Computed values

| Formula | Case | Theory | Remark | Quadrupole coupling C_Q of ¹¹⁵In [MHz] | Field-gradient asymmetry η |
|---|---|---|---|---|---|
| low-density non-crystalline InGaZnO4 (mass density 5.24 g/cm³) | In atom (with a share of the trapped electrons; neighbours O at 2.16, 2.19, 2.29 and 2.33 Å; nearest metal Ga at 2.70 Å; 4.15 Å from the defect) at interstitial H (charge -1; as a hydroxyl; nearest metals In at 2.4 Å, In at 2.5 Å, Zn at 2.6 Å, Zn at 2.8 Å and Ga at 3.1 Å) | r²SCAN | such values missed their lab check, which had only other elements; a learned potential made the glass; metals trap two of the electrons, and in HSE06 such forms are almost never as stable as charge +1; includes a lasting rearrangement of the glass | -290 | 0.38 |